Computed values

| Crystal | Case | Theory | Remark | Energy (enthalpy) relative to AbA BcB stacking [meV per unit cell] | Interlayer spacing between the facing atomic planes [Å] |
|---|---|---|---|---|---|
| a bilayer of WSSe (Se-W-S from the bottom) on WSSe (S-W-Se from the bottom) in AbA AbA stacking | under a vertical pressure of 8 GPa, sites lettered from the bottom, anions in capitals | optB86b-vdW | not checked against measurements; sensitive to the choice of valence shells | 309.28 | 3.269 |